Simulation summary

Compound & Case & Theory & Remark & Participation of the named motion in the band [%] \\
\hline
amorphous InGaZnO4 with 6.9 OH per nm² & band of the bend of OH bonded to Ga and In (the highest in wavenumber of 3 such; one mode per cell) at the reacting site before the step O-H* + O-SiH2(NEt2)* → (O)2SiH2* + HNEt2 (earlier: SiH2(NEt2)2 binds at O-H and loses NEt2 as HNEt2), 1.2 nm² cell & r2SCAN+rVV10 & one small patch, and a learned potential made the glass & 65 \\
(0001) face of beta-Si$_3$N$_4$ carrying 6.0 NH$_2$ sites and 6.0 NH sites per nm² & band of the twist of NH2 bonded to Hf and Si (mixed with the rock of NH2 bonded to Hf and Si; one mode per cell) at the reacting site after the step N-Hf(NH2)(NEtMe)2* + NH3 → N-Hf(NH2)2(NEtMe)* + HNEtMe (earlier: Hf(NEtMe)4 binds at N-H and loses NEtMe as HNEtMe, then NH3 replaces the grafted group's NEtMe with NH2, releasing HNEtMe), in-plane cell area of 1.5 nm² & r2SCAN+rVV10 & the product may have lower forms & 59 \\
clean Rh(111) surface & band of the bend of CH bonded to two C and Ru (the 6th highest in wavenumber of 6 such; 3 modes per cell) at the reacting site after the step RuCp2 → Ru(C5H5)* + C5H5*, in-plane cell area of 1.0 nm² & r2SCAN+rVV10 & the product may have lower forms & 72 \\
HfO$_2$($\bar{1}$11) (monoclinic, clean surface) & band of the Hf-F stretch of F bonded to Hf and Mo (mixed with the Hf-F stretch of F bonded to two Hf; the 3rd highest in wavenumber of 3 such; one mode per cell) at the reacting site after the step MoF6 → MoF5* + F*, in-plane cell area of 1.3 nm² & r2SCAN+rVV10 & other bonds also changed, which the equation doesn't show; the product may have lower forms; less sure, as it couples to atoms that were held & 54 \\